scalar-relativistic LDA run on neutral Mn atom interacting with a neutral Re atom in vacuum, lowest electronic state found, spin-unrestricted (remark: unlike r2SCAN's) finished: N↑ − N↓ at 0.45 Å separation = 0.00
r²SCAN run on C1 Si1 (space group F-43m), coherent (111) twin boundary, a rotation twin, with 10×10²⁰ free holes per cm³ (remark: not checked against measurements) finished: fault energy per unit area = -4.8 mJ/m²
PBEsol on r2SCAN geometries run on In1 Sb1 (space group F-43m), slip by 1/6[11-2] on the (111) plane, in the glide set, beside an intrinsic fault, as in twinning (remark: not checked against measurements) finished: unstable stacking energy measured from the perfect lattice, with relaxation only perpendicular to the slip plane = 903 mJ/m², generalized stacking fault energy (GSFE) at the end of the slip path, referenced to the perfect crystal, relaxed only normal to the fault plane = 36.5 mJ/m²
HSE06-D3(BJ)//r2SCAN+rVV10 run on amorphous TiO2 with 4.1 OH per 100 Å² of surface, reaction O-[C3H9Si]* + Ru(EtCp)2 → O-Ru(EtCp)* + [C3H9Si]EtCp (Ru(EtCp)2 = bis(ethylcyclopentadienyl)ruthenium) at a full inhibitor layer of (dimethylamino)trimethylsilane (bound by SiMe3(NMe2) + H* → SiC3H9* + C2H7N; 3.4 per nm²), 1.46 nm² cell (remark: not checked against measurements; a higher saddle may lie on the way; one patch of a glass that a learned potential made) finished: apparent barrier (transition state vs. separated reactants) = 3.65 eV, ΔE‡ (from the adsorbed state) = 4.43 eV
rev-vdW-DF2//r2SCAN+rVV10 run on amorphous Al2O3 with 7.2 OH per nm², reaction O-H* + MoCl5 → O-MoCl4* + HCl at a full inhibitor layer of butyltrihydroxysilane (bound by Si(nBu)(OH)3 + OH* → SiC4H11O3* + H2O; 3.6 per nm²), less one molecule per cell,, 1.11 nm² cell (remark: not checked against measurements; a product has no bond to the surface, and might desorb; one patch of a glass that a learned potential made; the reference layer relaxed to a lower form; the separated products may be too high; the slab has a lower form) finished: net reaction energy with reactants and products at infinite separation = -1.08 eV
HSE run on O vacancy with added H near the interface of La-doped HfO2/SiO2 on Si(001), 0.2 Å into the amorphous HfO2 from interface 2, the first interface of SiO2 with HfO2 (remark: one site in one model) finished: total spin moment in charge state +1 = 0.00 Bohr magnetons, length of the shortest bond formed by the H atom, with Si, charge state +1 = 1.487 angstrom, q_IAO(H), charge state +1 = -0.17 e
ωB97M-V//ωB97X-D3(BJ) run on gaseous IrMe⁺, quartet, cation of: methyliridium (remark: the doublet is spin-contaminated, so the true gap may differ much) finished: electronic energy difference E(doublet) − E(quartet) = 0.38 eV
a mean-field microkinetic model on RPBE//rev-vdW-DF2 (worse than guessing on published processes) run on Ru growth on Ru(0001) by thermal ALD, half-cycle A: RuH2(PF3)4, half-cycle B: HCHO, doses: 10 Pa for 2 s then 100 Pa for 10 s, with 5 s purges (remark: this model missed its lab check; no growth of Ru, with solid C favoured; that may be false, as this functional puts deposition too far uphill) finished: net growth per cycle (GPC) of Ru at 100 °C = 0.00 atoms/nm², net growth per cycle (GPC) of Ru at 300 °C = 0.00 atoms/nm², net growth per cycle (GPC) of Ru at 400 °C = 0.00 atoms/nm²
harmonic transition-state theory on optB88-vdW//rev-vdW-DF2 run on loss of one F atom from adsorbed SiF2N(CH3)2 to the surface, forming SiFN(CH3)2* and F*, on Si-terminated Mo3Si(110) (remark: the same calculation in rev-vdW-DF2 missed its lab check on barriers) finished: log10 of the forward rate constant in s⁻¹ at 200 °C = 4.4, log10 of the forward rate constant in s⁻¹ at 300 °C = 5.9, log10 of the forward rate constant in s⁻¹ at 400 °C = 6.9, log10 of the reverse rate constant in s⁻¹ at 300 °C, per site at unit coverages = 9.6
B3LYP-D4/C-PCM run on the first intermediate in the aqueous cleavage of the Si-N bond of Si(OH)F2-NHSiH3 (a cluster model of silicon nitride) by HF, 3 further explicit waters, etchant at 1 mol/L, associative path; at this point: adduct finished: Si–N(leaving group) distance = 1.719 angstrom
PBEsol ΔSCF on r2SCAN+rVV10 geometries run on (0001)-oriented β-Si3N4 with surface concentrations of 6.0 × 10¹⁴ NH2/cm² and 6.0 × 10¹⁴ NH/cm², O atom (in CO; bonded to C; accepting an H bond from N) of reacted CO (turned into CH2NO (with NH2 from the slab, on Si)), coverage 0.67 per nm² (remark: its lab check passed, but had no case like this; other products may be lower; less sure, as electrons probably drifted into a level that the hole pulls down) finished: oxygen 1s ionisation energy referred to the adsorbate-free surface's vacuum level after calibration against a single measured line = 534.90 eV
PBE0-D3(BJ) on r2SCAN+rVV10 geometries run on Si2N2O with an amorphous structure, reaction Si-O + NH3 → Si-NH2 + H-O of one molecule with one Si-O bond, at one 1.64 Å bond picked as typical, with the attacked Si bonded to 1 O and 3 N, and the leaving O to 2 Si at an angle of 114° to the bond (remark: a learned potential made the glass) finished: calculated supercell bandgap at the Γ point prior to insertion of the molecule = 4.96 eV, calculated zone-centre energy gap of the cell before the neighbouring molecule reacts = 5.00 eV
ωB97M-V//r2SCAN+rVV10 run on CO2/a-SiO2 with 4.1 surface OH groups per nm², coverage 0.69 per nm², intact (remark: the same calculation in r2SCAN+rVV10 missed its lab check; one small patch, and a learned potential made the glass; the surface is metastable, as it has a lower form; at best metastable, as a reacted form is lower in r2SCAN+rVV10) finished: E_ads (negative for stable adsorption) = -0.40 eV
r²SCAN run on amorphous InGaZnO4, In atom (bonded to 6 O; 3.92 Å from the defect) at an O vacancy holding two H (charge +2; as one H on metal and a hydroxyl; the missing O was bonded to 2 Ga and 1 Zn; nearest metals Ga at 1.8 Å, Ga at 1.9 Å, Zn at 2.5 Å, Zn at 3.9 Å and Ga at 3.9 Å) (remark: such values missed their lab check, which had only other elements; a learned potential made the glass) finished: C_Q(¹¹⁵In) = -262 MHz, electric field gradient asymmetry parameter = 0.73
HSE run on V_O–N complex near the a-Al2O3/a-InGaZnO4 interface, 5.1 Å into the amorphous Al2O3 from interface 2 (remark: one site in one model) finished: total spin moment in charge state +1 = 0.00 Bohr magnetons, length of the shortest bond formed by the N atom, with O, charge state +1 = 1.548 angstrom, q_IAO(N), charge state +1 = -0.67 e
DD-RSH-CAM run on AlAs, substitutional Bi on the Al site finished: ZPL for capture of a valence-band hole (initial charge state 0) = 1.19 eV, E_rel (h⁺ capture at q = 0) = 0.20 eV, average phonon energy for hole capture in charge state 0 = 37 meV, classical energy barrier for hole capture by multiphonon emission at charge 0 = 1.24 eV, PL peak position for radiative hole capture by the 0 charge state = 0.99 eV, full width at half maximum of the emission band at 300 K for hole capture at charge 0 = 0.26 eV
r2SCAN ΔSCF on r2SCAN+rVV10 geometries run on clean Al(111) surface, C atom (in C8H10O2Ru; bonded to 3 H and C; one of 2 alike) of the adsorbed product of the step Ru(dmbd)(CO)3 → Ru(dmbd)(CO)2* + CO* (dmbd = 2,3-dimethylbutadiene), coverage 0.91 per nm² (remark: its lab check passed, but had no case like this; the product may have lower forms) finished: carbon 1s electron binding energy below the Fermi level after calibration against a single experimental peak = 285.16 eV
rev-vdW-DF2 run on Br_Ir defect 0.6 Å beneath the Si-terminated (011) surface of IrSi, axes b < a < c, Br relaxes off the site (remark: this method missed its lab check on pure metals; metastable, as the impurity lies lower away from the site; reference state: a whole plane shifted sideways, so it may depend on the slab's size; reference state: metastable, as a structure with a displaced host atom lies lower) finished: energy of segregation from the corresponding site 3.5 Å deep to this site (negative if favorable) = -3.86 eV
a collision-limit estimate on CCSD(T)//PBE0-D3(BJ) run on gas-phase reaction [Zr(SH)4]2 → 2 Zr(SH)4 (remark: not checked against measurements) finished: upper-limit estimate of log10(k_∞ / s⁻¹) at T = 200 °C = 4.6, upper-limit estimate of log10(k_∞ / s⁻¹) at T = 300 °C = 7.3, upper-limit estimate of log10(k_∞ / s⁻¹) at T = 400 °C = 9.2
ωB97M-V//PBE0-D3(BJ) run on gas-phase reaction LaCp2F → LaCp2 + F (remark: not checked against measurements) finished: BDE_298 = 660.6 kJ mol⁻¹, ΔG_rxn at 298 K and 1 bar = 630 kJ mol⁻¹, ΔG_rxn at 500 K and 1 bar = 608 kJ mol⁻¹, ΔG_rxn at 700 K and 1 bar = 585 kJ mol⁻¹
r2SCAN+rVV10 run on isolated Ir atom on unsupported graphene with a 21.8° tilt GB made up of five- and seven-membered rings, where it lands (remark: the spin state depends on the k-mesh) finished: Hirshfeld atomic spin moment, Ir = 0.00 Bohr magnetons, total spin moment of the cell = 0 Bohr magnetons
RPBE-D3//r2SCAN+rVV10 run on HNEtMe adsorbed on bare Ge(100), with buckled dimers (p(2×2)), coverage 0.78 per nm², intact (remark: the same calculation in r2SCAN+rVV10 missed its lab check) finished: E_ads (negative for stable adsorption) = -1.23 eV
one-shot HSE06 on r2SCAN+rVV10 orbitals and geometries run on a free-standing (112) film of 8 cation layers cut from tetragonal (P42/nmc) Hf0.5Zr0.5O2, indexed on a 3.6 × 3.6 × 5.2 Å cell, Hf and Zr in alternate planes, with 3 HF taken up on each face per 37 Å² cell (remark: not checked against measurements; it may have no barrier to the lower form; sensitive to the arrangement of H; only metastable; the k-mesh can miss a band edge) finished: mean electron affinity χ of the two faces, referenced to the bulk conduction band minimum = 2.53 eV
r2SCAN+rVV10 run on organosilicate glass (SiCOH) with CH3/Si = 2/3 (Si27C18O45H54 model), reaction Si-CH3 + H2O → Si-OH + CH4 of one molecule with one Si-CH3 bond, at one 1.84 Å bond picked as typical, with the attacked Si bonded to 3 O and 1 C, and the leaving C to 3 H and 1 Si at angles of 109°, 110° and 113° to the bond, at the transition state (remark: the glass is a bond-switching model) finished: imaginary frequency (rest of the glass fixed) = 1125 cm⁻¹, d(Si–C) between the attacked and leaving atoms = 2.23 angstrom, distance between the attacked Si and the O of the molecule = 1.82 angstrom, r(O_mol···H_transferred) = 1.13 angstrom, distance d(C–H) between the leaving and transferred atoms = 1.46 angstrom
r2SCAN ΔSCF run on indium gallium oxide (amorphous, 1 In per 2 Ga), Ga atom (neighbours O at 1.89, 1.91, 2.04, 2.05 and 2.09 Å; nearest metal Ga at 3.02 Å; 3.66 Å from the defect) at interstitial H (charge +1; as a hydroxyl; nearest metals Ga at 2.4 Å, In at 2.5 Å, Ga at 2.6 Å, In at 2.7 Å and Ga at 2.8 Å) (remark: not checked against measurements; a learned potential made the glass; without the cell's charged background, about 0.2 eV higher per unit of positive charge) finished: Ga 2p core-level shift (CLS) from the mean Ga binding energy in the pristine film = 0.10 eV
ωB97M-V without VV10//ωB97X-D3(BJ) run on gaseous SnCl(NH2), name: amidochlorotin (remark: not checked against measurements) finished: mean static electronic polarizability volume α′ = 9.87 Å3
ωB97M-V//ωB97X-D3(BJ) run on gaseous TaMe, name: methyltantalum finished: cation energy change on optimisation from the neutral molecule's geometry = -0.02 eV, E(anion//anion) − E(anion//neutral) = -0.05 eV
ωB97M-V//r2SCAN+rVV10 run on SiH2I2/hydroxylated m-ZrO2(-111), bridging OH density 4.5 nm⁻², coverage 0.75 per nm², intact (remark: not checked against measurements; at best metastable, as a reacted form is lower in r2SCAN+rVV10; a bond of the surface opens) finished: E_ads (negative for stable adsorption) = -2.08 eV
HSE run on zinc-blende InP (space group F-43m), interstitial H next to interstitial H, in its lowest form at each charge (remark: the pair may not be bound) finished: transition level ε(2+/0) measured from the VBM = 0.19 eV, pressure coefficient of the (+2/0) transition level relative to the valence band maximum = -75 meV/GPa, pressure coefficient of E_C − ε(+2/0) = 163 meV/GPa
optB86b-vdW on r2SCAN geometries run on B2 Ti1 (space group P6/mmm), silicon-on-boron substitution (Si_B) (remark: not checked against measurements; may not be converged with the cell's size) finished: Si impurity formation energy, referenced to bulk Si and bulk B = 3.07 eV
CCSD(T)//ωB97X-D3(BJ) run on gas-phase dissociative electron attachment e⁻ + AsMe2(NHMe) → AsMe2 + NHMe⁻ (remark: not checked against measurements) finished: thermodynamic threshold (T = 0 K) = 2.28 eV
HSE06 on r2SCAN geometries run on diamond-cubic Ge (Fd-3m) with 3.12% of its atoms replaced by P (1.4×10²¹ cm⁻³), periodic array of neutral dopants, at the undoped r2SCAN lattice, no spin-orbit coupling, conduction band edge taken at L (remark: not checked against measurements) finished: rigid-band E_F − E_CBM of the pure host at equal electron concentration = 0.520 eV, g(E_F) of the undoped host in the rigid-band model at equal electron concentration = 7.2e+21 per eV per cm³